Relaxed structures from a DFT study of Ti on Al's site at the threading edge (a-type) dislocation in AlN (P63mc)

They can include metastable forms and reference structures, such as a clean host or a free molecule. Learned potentials proposed many of the starting structures, and made any amorphous part.

The defect in the dipole's cell (Al339N340Ti, charge -2, net moment 1 μB), relaxed in r2SCAN:
680
Lattice="26.4386 0 -0.0002 1.6211 26.9622 -0.0001 0 0 9.9566" pbc="T T T"
Al 27.461 22.083 0.003
Ti 22.338 20.737 1.543
N 8.981 9.056 1.827
N 22.188 16.248 1.84
N 23.521 19.042 1.819
N 20.868 19.07 1.752
N 18.027 19.363 1.847
N 20.162 21.905 1.802
N 18.923 0.182 1.895
N 22.193 0.158 1.901
N 25.506 0.277 1.904
N 2.389 0.441 1.902
N 15.607 0.353 1.895
N 5.706 0.605 1.902
N 12.286 0.552 1.897
N 8.995 0.663 1.901
N 20.573 2.819 1.897
N 23.81 2.838 1.9
N 17.33 2.892 1.897
N 0.65 2.951 1.902
N 3.967 3.117 1.903
N 14.032 3.062 1.899
N 7.327 3.313 1.905
N 10.679 3.285 1.903
N 19.012 5.514 1.895
N 22.19 5.483 1.895
N 25.379 5.532 1.898
N 15.81 5.625 1.9
N 2.17 5.661 1.904
N 12.531 5.837 1.908
N 5.468 5.877 1.912
N 8.983 6.247 1.936
N 20.66 8.187 1.885
N 23.723 8.192 1.887
N 17.616 8.275 1.885
N 26.776 8.29 1.89
N 14.626 8.449 1.883
N 3.334 8.477 1.887
N 11.749 8.726 1.862
N 6.205 8.764 1.862
N 19.208 10.949 1.875
N 22.19 10.889 1.875
N 25.174 10.954 1.88
N 1.681 11.137 1.884
N 16.266 11.124 1.878
N 4.585 11.382 1.879
N 13.365 11.36 1.875
N 7.484 11.62 1.864
N 10.477 11.61 1.863
N 20.713 13.611 1.858
N 23.665 13.611 1.866
N 17.795 13.797 1.869
N 26.584 13.8 1.88
N 3.054 14.035 1.882
N 14.89 14.026 1.874
N 5.984 14.238 1.878
N 11.968 14.231 1.873
N 8.978 14.304 1.874
N 19.306 16.45 1.853
N 25.07 16.444 1.873
N 1.526 16.695 1.881
N 16.412 16.7 1.863
N 4.471 16.883 1.883
N 13.474 16.884 1.873
N 7.468 16.98 1.881
N 10.484 16.98 1.878
N 26.341 19.345 1.881
N 2.873 19.518 1.886
N 15.065 19.533 1.869
N 5.91 19.632 1.887
N 12.038 19.641 1.879
N 8.976 19.675 1.885
N 24.215 21.882 1.879
N 16.932 22.1 1.887
N 27.436 22.065 1.91
N 4.208 22.222 1.898
N 7.392 22.313 1.893
N 10.563 22.326 1.889
N 13.735 22.254 1.886
N 22.176 24.405 1.892
N 18.79 24.613 1.893
N 25.557 24.566 1.911
N 2.445 24.74 1.901
N 15.477 24.807 1.888
N 5.73 24.892 1.899
N 12.216 24.942 1.893
N 8.98 24.971 1.896
Al 22.175 18.017 2.435
Al 19.408 18.265 2.418
Al 18.549 21.119 2.419
Al 20.435 23.617 2.431
Al 18.943 1.985 2.473
Al 22.19 1.958 2.477
Al 15.653 2.145 2.475
Al 25.468 2.065 2.481
Al 2.337 2.227 2.482
Al 5.673 2.404 2.48
Al 12.327 2.352 2.477
Al 8.999 2.474 2.478
Al 20.594 4.614 2.479
Al 23.792 4.633 2.481
Al 0.58 4.739 2.484
Al 17.39 4.687 2.479
Al 3.856 4.901 2.486
Al 14.136 4.851 2.482
Al 7.226 5.105 2.502
Al 10.794 5.071 2.507
Al 19.11 7.31 2.482
Al 22.192 7.279 2.482
Al 25.279 7.327 2.485
Al 16.055 7.419 2.484
Al 1.906 7.451 2.489
Al 4.901 7.64 2.491
Al 13.062 7.606 2.488
Al 7.715 7.941 2.499
Al 10.226 7.912 2.494
Al 20.683 9.982 2.479
Al 23.699 9.986 2.482
Al 17.688 10.073 2.479
Al 26.699 10.088 2.485
Al 3.213 10.277 2.485
Al 14.739 10.252 2.479
Al 6.112 10.537 2.482
Al 11.838 10.508 2.478
Al 8.978 10.755 2.479
Al 19.211 12.741 2.471
Al 22.189 12.676 2.473
Al 25.168 12.745 2.48
Al 1.663 12.938 2.483
Al 16.281 12.927 2.473
Al 4.575 13.172 2.483
Al 13.372 13.154 2.476
Al 7.495 13.372 2.484
Al 10.458 13.364 2.482
Al 20.704 15.39 2.457
Al 23.669 15.39 2.469
Al 17.799 15.6 2.463
Al 26.577 15.598 2.48
Al 3.045 15.833 2.483
Al 14.897 15.827 2.47
Al 5.989 16.014 2.484
Al 11.959 16.009 2.478
Al 8.976 16.077 2.482
Al 24.975 18.24 2.477
Al 1.427 18.496 2.48
Al 16.511 18.504 2.457
Al 4.413 18.67 2.483
Al 13.531 18.673 2.471
Al 7.45 18.763 2.481
Al 10.501 18.764 2.478
Al 25.837 21.095 2.475
Al 2.636 21.293 2.479
Al 15.301 21.312 2.46
Al 5.818 21.415 2.478
Al 12.133 21.426 2.47
Al 8.979 21.46 2.476
Al 23.917 23.603 2.469
Al 27.257 23.838 2.477
Al 17.097 23.88 2.454
Al 4.115 24.004 2.478
Al 13.822 24.041 2.466
Al 7.368 24.101 2.476
Al 10.591 24.115 2.473
Al 22.175 26.231 2.462
Al 25.493 26.347 2.479
Al 18.857 26.394 2.468
Al 2.379 26.52 2.481
Al 15.535 26.598 2.469
Al 5.695 26.682 2.478
Al 12.243 26.739 2.472
Al 8.98 26.768 2.476
N 7.685 7.847 4.35
N 10.258 7.827 4.349
N 8.976 10.725 4.336
N 20.689 15.349 4.334
N 23.681 15.349 4.346
N 17.783 15.571 4.348
N 22.183 17.94 4.295
N 19.392 18.224 4.308
N 18.938 2.015 4.386
N 22.194 1.99 4.389
N 25.471 2.094 4.39
N 15.649 2.172 4.387
N 2.341 2.259 4.392
N 5.678 2.433 4.395
N 12.319 2.381 4.392
N 8.998 2.499 4.394
N 20.595 4.63 4.384
N 17.391 4.704 4.385
N 23.793 4.65 4.385
N 0.578 4.758 4.388
N 3.852 4.924 4.393
N 14.137 4.871 4.39
N 7.238 5.135 4.399
N 10.77 5.108 4.397
N 19.113 7.307 4.375
N 22.193 7.278 4.376
N 25.276 7.326 4.377
N 1.893 7.443 4.376
N 16.067 7.409 4.373
N 4.869 7.614 4.37
N 13.091 7.58 4.368
N 20.68 9.967 4.367
N 23.702 9.972 4.37
N 17.68 10.054 4.367
N 26.706 10.07 4.373
N 14.732 10.229 4.369
N 3.218 10.255 4.373
N 6.116 10.506 4.362
N 11.833 10.477 4.36
N 19.196 12.713 4.357
N 22.188 12.65 4.358
N 25.182 12.719 4.365
N 1.678 12.915 4.372
N 16.263 12.901 4.363
N 4.59 13.147 4.37
N 13.355 13.128 4.365
N 10.448 13.342 4.358
N 7.502 13.35 4.359
N 26.587 15.576 4.366
N 3.058 15.809 4.373
N 14.881 15.802 4.361
N 5.998 15.998 4.37
N 11.948 15.991 4.364
N 8.975 16.063 4.367
N 24.957 18.221 4.362
N 1.424 18.474 4.372
N 16.503 18.48 4.35
N 4.415 18.66 4.377
N 13.526 18.661 4.365
N 7.451 18.758 4.375
N 10.499 18.757 4.371
N 18.558 21.114 4.36
N 25.802 21.091 4.4
N 2.627 21.299 4.388
N 15.307 21.315 4.371
N 5.817 21.423 4.384
N 12.135 21.431 4.376
N 8.98 21.467 4.38
N 20.462 23.676 4.369
N 23.872 23.654 4.398
N 17.095 23.908 4.371
N 27.254 23.869 4.392
N 4.119 24.028 4.389
N 7.37 24.121 4.386
N 10.591 24.132 4.382
N 13.819 24.06 4.378
N 22.174 26.284 4.387
N 18.855 26.424 4.384
N 25.492 26.378 4.393
N 2.384 26.554 4.392
N 15.528 26.627 4.384
N 5.701 26.711 4.391
N 8.982 26.792 4.389
N 12.239 26.763 4.386
Al 12.545 5.841 4.944
Al 5.45 5.885 4.945
Al 8.978 6.301 4.867
Al 8.979 8.998 4.949
Al 22.184 16.241 4.946
Al 19.318 16.45 4.934
Al 18.08 19.342 4.936
N 22.089 20.764 4.926
Al 16.99 22.1 4.935
Al 18.82 24.597 4.944
Al 18.923 0.199 4.958
Al 22.195 0.174 4.963
Al 25.497 0.291 4.969
Al 15.615 0.363 4.958
Al 2.383 0.462 4.969
Al 5.704 0.623 4.965
Al 12.291 0.567 4.959
Al 8.996 0.677 4.962
Al 20.574 2.831 4.964
Al 17.332 2.906 4.962
Al 23.81 2.854 4.966
Al 0.645 2.969 4.967
Al 3.962 3.139 4.965
Al 14.037 3.079 4.96
Al 7.326 3.334 4.957
Al 10.68 3.308 4.955
Al 19.018 5.52 4.964
Al 22.19 5.491 4.966
Al 25.374 5.542 4.966
Al 15.822 5.632 4.959
Al 2.156 5.672 4.963
Al 20.661 8.186 4.967
Al 23.722 8.192 4.969
Al 17.621 8.269 4.967
Al 26.77 8.287 4.971
Al 14.634 8.435 4.968
Al 3.325 8.465 4.972
Al 6.207 8.728 4.963
Al 11.747 8.693 4.961
Al 19.204 10.941 4.965
Al 22.19 10.884 4.967
Al 25.177 10.949 4.971
Al 1.685 11.127 4.972
Al 16.261 11.11 4.965
Al 13.356 11.339 4.966
Al 4.594 11.363 4.971
Al 7.492 11.594 4.968
Al 10.465 11.583 4.966
Al 20.708 13.604 4.96
Al 23.667 13.606 4.967
Al 17.79 13.788 4.956
Al 26.587 13.795 4.97
Al 3.062 14.02 4.972
Al 14.88 14.009 4.962
Al 5.993 14.222 4.972
Al 11.957 14.213 4.967
Al 8.977 14.291 4.969
Al 25.05 16.449 4.966
Al 1.517 16.685 4.973
Al 16.417 16.686 4.954
Al 4.468 16.871 4.975
Al 13.474 16.871 4.964
Al 7.467 16.972 4.972
Al 10.482 16.972 4.969
Al 20.924 19.067 4.953
Al 23.421 19.065 5.043
Al 26.282 19.328 4.977
Al 2.841 19.509 4.977
Al 15.091 19.522 4.957
Al 5.898 19.629 4.974
Al 12.048 19.636 4.966
Al 8.975 19.673 4.97
Al 20.359 21.865 4.96
Al 27.372 22.069 4.972
Al 4.184 22.23 4.971
Al 7.386 22.322 4.969
Al 10.569 22.332 4.965
Al 13.757 22.258 4.957
Al 22.175 24.444 4.959
Al 25.527 24.557 4.98
Al 2.426 24.753 4.972
Al 15.494 24.815 4.954
Al 5.722 24.908 4.969
Al 8.98 24.984 4.965
Al 12.223 24.953 4.961
Al 23.998 21.862 5.087
N 11.749 8.726 6.841
N 6.205 8.764 6.84
N 8.981 9.056 6.805
N 7.484 11.62 6.842
N 10.476 11.61 6.841
N 20.71 13.605 6.838
N 23.664 13.608 6.844
N 17.792 13.79 6.844
N 22.182 16.23 6.806
N 19.295 16.428 6.814
N 25.066 16.442 6.842
N 16.409 16.697 6.844
N 20.812 19.005 6.796
N 26.35 19.34 6.848
N 18.008 19.353 6.819
N 15.056 19.535 6.845
N 20.153 21.876 6.843
N 16.919 22.105 6.835
N 18.923 0.181 6.876
N 22.193 0.16 6.88
N 15.608 0.349 6.872
N 25.51 0.284 6.881
N 2.39 0.442 6.879
N 5.706 0.605 6.88
N 12.286 0.551 6.875
N 8.994 0.663 6.879
N 20.572 2.82 6.875
N 23.81 2.84 6.878
N 17.33 2.891 6.876
N 0.651 2.953 6.88
N 3.967 3.117 6.881
N 14.033 3.061 6.877
N 7.327 3.313 6.883
N 10.679 3.285 6.881
N 19.012 5.513 6.873
N 22.19 5.483 6.873
N 25.379 5.532 6.877
N 15.809 5.624 6.878
N 2.17 5.662 6.882
N 12.531 5.836 6.886
N 5.468 5.878 6.89
N 8.983 6.247 6.914
N 20.66 8.187 6.864
N 23.723 8.192 6.866
N 17.615 8.274 6.863
N 26.776 8.29 6.868
N 14.625 8.448 6.861
N 3.335 8.478 6.865
N 19.207 10.947 6.853
N 22.19 10.887 6.854
N 25.174 10.954 6.858
N 1.681 11.138 6.862
N 16.265 11.121 6.855
N 4.585 11.382 6.857
N 13.365 11.359 6.853
N 26.583 13.8 6.856
N 3.055 14.034 6.86
N 14.889 14.025 6.852
N 5.984 14.237 6.856
N 11.968 14.231 6.851
N 8.978 14.304 6.852
N 1.526 16.694 6.861
N 4.471 16.882 6.861
N 13.473 16.884 6.851
N 7.468 16.98 6.859
N 10.483 16.98 6.856
N 23.494 19.08 6.865
N 2.875 19.517 6.863
N 5.91 19.631 6.864
N 12.035 19.641 6.856
N 8.975 19.675 6.862
N 24.27 21.915 6.899
N 27.455 22.071 6.862
N 4.212 22.223 6.87
N 7.393 22.314 6.869
N 10.562 22.326 6.866
N 13.731 22.256 6.858
N 22.171 24.41 6.884
N 18.792 24.599 6.858
N 25.57 24.586 6.887
N 2.448 24.743 6.879
N 15.477 24.807 6.865
N 5.73 24.893 6.876
N 12.215 24.942 6.87
N 8.979 24.971 6.874
Al 21.598 20.634 7.329
Al 19.208 12.736 7.45
Al 20.698 15.382 7.438
Al 23.671 15.386 7.449
Al 17.791 15.585 7.44
Al 14.893 15.825 7.449
Al 22.194 17.974 7.427
Al 19.334 18.206 7.426
Al 24.98 18.245 7.447
Al 16.488 18.501 7.438
Al 13.523 18.673 7.45
Al 18.455 21.112 7.413
Al 25.876 21.1 7.428
Al 2.645 21.296 7.449
Al 15.287 21.316 7.431
Al 12.13 21.427 7.446
Al 20.422 23.645 7.435
Al 17.089 23.88 7.432
Al 13.819 24.042 7.443
Al 18.855 26.389 7.442
Al 15.534 26.598 7.445
Al 12.243 26.74 7.45
Al 18.942 1.984 7.453
Al 22.19 1.96 7.456
Al 15.654 2.143 7.452
Al 25.47 2.069 7.46
Al 2.338 2.228 7.46
Al 5.673 2.405 7.458
Al 12.327 2.352 7.454
Al 8.999 2.474 7.456
Al 20.593 4.614 7.458
Al 23.792 4.634 7.46
Al 0.581 4.74 7.463
Al 17.39 4.687 7.457
Al 3.856 4.902 7.465
Al 14.136 4.85 7.46
Al 7.226 5.105 7.48
Al 10.794 5.071 7.485
Al 19.109 7.309 7.46
Al 22.192 7.278 7.461
Al 25.279 7.328 7.464
Al 16.055 7.419 7.463
Al 1.907 7.452 7.468
Al 4.901 7.64 7.469
Al 13.062 7.605 7.466
Al 7.715 7.941 7.477
Al 10.226 7.912 7.473
Al 20.683 9.981 7.457
Al 23.699 9.986 7.46
Al 17.687 10.072 7.458
Al 26.699 10.087 7.463
Al 3.212 10.277 7.463
Al 14.738 10.251 7.458
Al 6.112 10.537 7.46
Al 11.838 10.507 7.456
Al 8.977 10.755 7.457
Al 22.188 12.673 7.451
Al 25.169 12.744 7.458
Al 1.662 12.938 7.461
Al 16.278 12.922 7.451
Al 4.575 13.171 7.461
Al 13.37 13.153 7.455
Al 7.495 13.372 7.463
Al 10.458 13.364 7.46
Al 26.574 15.599 7.458
Al 3.045 15.831 7.462
Al 5.989 16.014 7.463
Al 11.958 16.009 7.457
Al 8.975 16.076 7.461
Al 1.431 18.495 7.461
Al 4.415 18.669 7.461
Al 7.451 18.763 7.459
Al 10.499 18.764 7.455
Al 5.821 21.415 7.454
Al 8.979 21.46 7.453
Al 23.938 23.608 7.471
Al 27.262 23.838 7.452
Al 4.117 24.004 7.454
Al 7.368 24.102 7.453
Al 10.591 24.116 7.45
Al 22.177 26.233 7.451
Al 25.498 26.356 7.459
Al 2.38 26.523 7.457
Al 5.696 26.682 7.455
Al 8.98 26.768 7.453
N 21.339 20.705 9.236
N 4.869 7.614 9.348
N 13.091 7.58 9.346
N 7.686 7.847 9.328
N 10.258 7.827 9.327
N 20.68 9.966 9.346
N 23.702 9.971 9.348
N 17.681 10.053 9.346
N 14.731 10.227 9.347
N 6.117 10.505 9.34
N 11.832 10.477 9.339
N 8.976 10.724 9.314
N 22.189 12.65 9.336
N 19.197 12.713 9.335
N 25.184 12.716 9.343
N 1.683 12.908 9.35
N 16.26 12.894 9.341
N 4.593 13.145 9.348
N 13.353 13.127 9.343
N 7.503 13.349 9.338
N 10.448 13.341 9.336
N 23.687 15.348 9.327
N 20.694 15.356 9.318
N 17.772 15.553 9.328
N 26.603 15.557 9.345
N 14.875 15.798 9.339
N 6.002 15.996 9.348
N 11.946 15.99 9.342
N 8.975 16.062 9.345
N 22.22 17.944 9.27
N 19.317 18.17 9.289
N 25.061 18.171 9.315
N 16.472 18.475 9.329
N 13.513 18.659 9.343
N 10.496 18.756 9.349
N 18.366 21.122 9.321
N 26.01 21.094 9.343
N 15.259 21.321 9.346
N 20.403 23.713 9.341
N 18.939 2.011 9.365
N 22.194 1.986 9.368
N 25.472 2.096 9.369
N 15.646 2.177 9.364
N 2.342 2.261 9.37
N 5.679 2.435 9.373
N 12.317 2.384 9.37
N 8.997 2.5 9.372
N 20.595 4.629 9.362
N 23.793 4.649 9.364
N 17.392 4.703 9.363
N 0.578 4.758 9.366
N 3.853 4.925 9.371
N 14.137 4.873 9.367
N 7.238 5.135 9.377
N 10.769 5.11 9.375
N 19.114 7.306 9.353
N 22.192 7.277 9.354
N 25.276 7.325 9.356
N 1.893 7.442 9.355
N 16.068 7.409 9.351
N 26.706 10.068 9.351
N 3.22 10.253 9.351
N 3.067 15.804 9.351
N 1.468 18.467 9.352
N 4.433 18.658 9.354
N 7.457 18.756 9.353
N 2.68 21.304 9.365
N 5.832 21.424 9.362
N 12.121 21.432 9.353
N 8.98 21.468 9.358
N 23.922 23.634 9.382
N 17.071 23.917 9.352
N 27.279 23.878 9.373
N 4.128 24.033 9.368
N 7.373 24.123 9.364
N 10.589 24.134 9.36
N 13.809 24.065 9.356
N 22.178 26.267 9.37
N 18.843 26.437 9.358
N 25.499 26.382 9.374
N 2.389 26.562 9.37
N 15.522 26.635 9.361
N 5.703 26.715 9.369
N 8.982 26.794 9.367
N 12.237 26.767 9.364
Al 8.979 6.301 9.845
Al 18.923 0.19 9.934
Al 22.195 0.167 9.942
Al 25.5 0.294 9.948
Al 15.61 0.37 9.937
Al 2.386 0.467 9.947
Al 5.705 0.626 9.944
Al 12.288 0.571 9.938
Al 8.995 0.68 9.94
Al 20.574 2.829 9.942
Al 17.333 2.905 9.939
Al 23.81 2.852 9.944
Al 0.646 2.97 9.946
Al 3.962 3.14 9.943
Al 14.036 3.081 9.938
Al 7.326 3.335 9.936
Al 10.68 3.31 9.934
Al 19.018 5.519 9.942
Al 22.19 5.49 9.944
Al 25.374 5.542 9.944
Al 15.822 5.631 9.938
Al 2.156 5.672 9.941
Al 12.544 5.842 9.922
Al 5.45 5.885 9.924
Al 20.661 8.186 9.945
Al 23.722 8.192 9.947
Al 17.621 8.268 9.945
Al 26.77 8.286 9.949
Al 14.634 8.434 9.946
Al 6.208 8.728 9.941
Al 11.747 8.693 9.939
Al 8.979 8.998 9.927
Al 19.205 10.941 9.944
Al 22.19 10.884 9.946
Al 25.178 10.947 9.949
Al 16.259 11.107 9.944
Al 13.356 11.338 9.944
Al 4.594 11.362 9.949
Al 7.493 11.593 9.947
Al 10.465 11.583 9.945
Al 20.71 13.607 9.938
Al 23.669 13.605 9.945
Al 17.785 13.779 9.938
Al 26.593 13.785 9.949
Al 3.065 14.017 9.95
Al 14.879 14.007 9.94
Al 11.957 14.213 9.945
Al 8.977 14.291 9.947
Al 22.195 16.256 9.936
Al 19.302 16.427 9.931
Al 25.071 16.432 9.947
Al 1.527 16.68 9.948
Al 16.412 16.682 9.931
Al 13.471 16.87 9.942
Al 10.482 16.971 9.947
Al 20.861 19.026 9.857
Al 23.553 19.084 9.896
Al 18.04 19.341 9.921
Al 15.072 19.525 9.938
Al 12.041 19.638 9.945
Al 8.976 19.674 9.949
Al 24.282 21.759 9.931
Al 20.091 21.875 9.882
Al 16.908 22.113 9.939
Al 7.392 22.324 9.948
Al 10.564 22.335 9.944
Al 13.733 22.263 9.939
Al 22.176 24.402 9.925
Al 18.8 24.62 9.935
Al 2.438 24.764 9.949
Al 15.482 24.826 9.934
Al 5.727 24.913 9.947
Al 8.98 24.986 9.944
Al 12.218 24.957 9.94
Al 3.326 8.464 9.95
Al 1.687 11.123 9.95
Al 5.994 14.221 9.95
Al 4.474 16.87 9.952
Al 7.469 16.972 9.951
Al 26.338 19.325 9.951
Al 2.869 19.512 9.955
Al 5.908 19.63 9.953
Al 4.211 22.236 9.952
Al 25.54 24.56 9.953
